Computed values

Crystal, Space group, Functional, Result
HgBe2Te3, Cc, r2SCAN+rVV10, magnetic moment per atom 0.00 μ_B/atom
triclinic LiNiFeO4, P-1, r²SCAN, ρ_calc 4.55 g/cm3; energy above the lowest-energy combination of other phases 34 meV atom⁻¹; cohesive energy E_c 4.68 eV atom⁻¹
tetragonal AgZnGaSe3, I-42d, r²SCAN, magnetic moment per atom 0.00 μ_B/atom
HfTa2Te6, P-31m, r2SCAN+D4, magnetic moment per atom 0.00 μ_B/atom
(11-20)-oriented rhombohedral VFeCo4Ga2 surface, R-3m, r²SCAN, ΔE_OH* (r2SCAN) -1.45 eV; E_ads(Cl) from r2SCAN -2.17 eV; E_ads(Cl) − E_ads(OH) (r²SCAN) -0.724 eV
tetragonal Zn3BeO4, I-42m, HSE, calculated E_g 3.42 eV
monoclinic Zr2CoSi2, C2/m, r²SCAN, elongation of the equilibrium crystal habit 1.09; equilibrium crystal shape (ECS) flatness 1.07; Wulff area fraction of the main facet family 18 %; mean surface energy of the equilibrium morphology 2.106 J/m2; energy of formation for a particle 5 nanometres in size -0.630 eV atom⁻¹; sphericity of the equilibrium crystal shape 0.95
(10-13)-oriented hexagonal SrAgSb surface, P63/mmc, r²SCAN, surface energy σ 0.72 J/m2
trigonal Ca5Ta4O15, P-3c1, r²SCAN, incompressibility 154 GPa
Pb8HfZr4Ti3O24, I4mm, r2SCANh, calculated band gap with SOC 3.12 eV; ρ_calc 8.23 g/cm3; energy above the lowest-energy combination of other phases 38 meV atom⁻¹
hexagonal Nb2PdAl3, P63/mmc, r²SCAN, G-modulus 108 GPa; Young's modulus E 267 GPa
monoclinic Cu5Au6In, P2/m, r²SCAN, G-modulus 22 GPa; Young's modulus E 63 GPa